Q: What does r²SCAN give for B bound to the Al vacancy in AlTa$_2$C (space group P6$_3$/mmc) (4 Al and 6 Ta around the boron atom)?
A: The shortest B-Al distance is 2.57 Å, the shortest B-Ta distance is 2.60 Å and the distance of B from the nearest ideal Al site (a vacated one) is 0.68 Å.